First-principles data

α-quartz silica (P3221), C-for-Si substitution adjacent to a Hf-for-Si substitution; hybrid DFT (HSE06) (remark: C_Si–Hf_Si(-2) can rearrange into a lower defect; C_Si–Hf_Si(-2) has rearranged away from the named sites; the host may rearrange around C_Si–Hf_Si(-2); C_Si–Hf_Si can rearrange into a lower defect); metastable (1−/2−) defect level above the top of the valence band: 6.61 eV; metastable (1−/2−) defect level below the bottom of the conduction band: 1.17 eV
monoclinic zirconium dioxide (P21/c), Cl-for-O substitution adjacent to a N-for-O substitution; hybrid DFT (HSE06) (remark: the host may rearrange around Cl_O–N_O(+2)); metastable (2+/1+) defect level above the top of the valence band: 2.19 eV; metastable (2+/1+) defect level below the bottom of the conduction band: 3.02 eV
HfZrO4 (Pc), vacancy of Zr next to interstitial H, an ordered alloy; hybrid DFT (HSE06) (remark: v_Zr–H_i(-5) may not be converged); metastable (4−/5−) defect level above the top of the valence band: 4.29 eV; metastable (4−/5−) defect level below the bottom of the conduction band: 1.30 eV
alpha-gallium nitride, Ge-for-Ga substitution adjacent to a H interstitial defect; hybrid DFT (HSE06); metastable (2+/1+) defect level above the top of the valence band: 2.94 eV; metastable (2+/1+) defect level below the bottom of the conduction band: 0.25 eV; metastable (1+/0) defect level above the top of the valence band: 1.57 eV; metastable (1+/0) defect level below the bottom of the conduction band: 1.63 eV
ZB gallium arsenide, Cu-for-Ga substitution adjacent to a Ga-on-As antisite defect; DFT (r2SCAN) (remark: Cu_Ga–Ga_As can rearrange into a lower defect); metastable (1+/0) defect level above the top of the valence band: 0.05 eV
monoclinic hafnia (P21/c), S-for-O substitution adjacent to a N interstitial defect; hybrid DFT (HSE06) (remark: S_O–N_i(+8) may not be converged; S_O–N_i can rearrange into a lower defect; a level of S_O–N_i may be missing); metastable (8+/7+) defect level above the top of the valence band: 0.85 eV; metastable (8+/7+) defect level below the bottom of the conduction band: 4.83 eV
ZnTe (F-43m), Al on Zn's site next to a vacancy of Te; DFT (r2SCAN) (remark: Al_Zn–v_Te can rearrange into a lower defect); metastable (3+/2+) defect level above the top of the valence band: 0.12 eV; metastable (2+/1+) defect level above the top of the valence band: 0.16 eV
IGZO (P2/m), N-for-O substitution adjacent to a W-for-In substitution, long-range-ordered alloy; hybrid DFT (HSE06) (remark: N_O–W_In(+7) has rearranged away from the named sites; N_O–W_In(+7) may not be converged); metastable (7+/6+) defect level above the top of the valence band: 0.72 eV; metastable (7+/6+) defect level below the bottom of the conduction band: 2.26 eV
wurtzite beryllium oxide, Be monovacancy adjacent to a H interstitial defect; hybrid DFT (HSE06); metastable (2−/3−) defect level above the top of the valence band: 6.04 eV; metastable (2−/3−) defect level below the bottom of the conduction band: 3.54 eV
c-indium(III) oxide, C-for-O substitution adjacent to a Zr-for-In substitution; hybrid DFT (HSE06) (remark: C_O–Zr_In(+7) may not be converged); metastable (7+/6+) defect level above the top of the valence band: 1.26 eV; metastable (7+/6+) defect level below the bottom of the conduction band: 1.34 eV
α-Al2O3 (R-3c), Cl on O's site next to Y on Al's site; hybrid DFT (HSE06); metastable (1+/0) defect level above the top of the valence band: 7.98 eV; metastable (1+/0) defect level below the bottom of the conduction band: 0.13 eV
rutile germania (P42/mnm), N-for-O substitution; hybrid DFT (HSE06); metastable (3+/2+) defect level above the top of the valence band: 0.54 eV; metastable (3+/2+) defect level below the bottom of the conduction band: 3.20 eV; metastable (2+/1+) defect level above the top of the valence band: 0.60 eV; metastable (2+/1+) defect level below the bottom of the conduction band: 3.14 eV
β-gallium(III) oxide (C2/m), Ca-for-Ga substitution adjacent to a Ga monovacancy; DFT (r2SCAN) (remark: Ca_Ga–v_Ga(+3) can rearrange into a lower defect; the host may rearrange around Ca_Ga–v_Ga(+3); Ca_Ga–v_Ga can rearrange into a lower defect); metastable (3+/2+) defect level above the top of the valence band: -0.55 eV
hexagonal lanthana (P-3m1), N-for-O substitution adjacent to a La monovacancy; hybrid DFT (HSE06) (remark: N_O–v_La(+4) may not be converged); metastable (4+/3+) defect level above the top of the valence band: 1.84 eV; metastable (4+/3+) defect level below the bottom of the conduction band: 3.47 eV
wurtzite aluminum nitride (P63mc), O-for-N substitution; PBE0; metastable (1+/0) defect level above the top of the valence band: 5.69 eV; metastable (0/1−) defect level above the top of the valence band: 5.35 eV
4H-SiC (P63mc), N on C's site next to interstitial O; DFT (r2SCAN); metastable (1+/0) defect level above the top of the valence band: 2.20 eV; metastable (0/1−) defect level above the top of the valence band: 0.63 eV